Compound & Space group & Case & Functional & Remark & Ballistic Landauer conductance [G₀] & Specific ballistic conductance G_b/A [×10¹⁵ S/m²] & Ballistic G/A as a fraction of the bulk value & Conductivity ratio σ/σ_bulk assuming equal, constant relaxation times \\
\hline
PtSi & Pnma & freestanding [001]-oriented nanowire, 0.62 nm in diameter,, 12 atoms/cell, cell formula Pt6Si6, 300 K, I ∥ wire axis & PBEsol on rescaled r2SCAN geometries & not checked against measurements; partly reconstructed from the ideal cut; gapped, so only thermal carriers conduct and the value is very unsure & 0.242 & 0.0623 & 0.157 & 0.0300 \\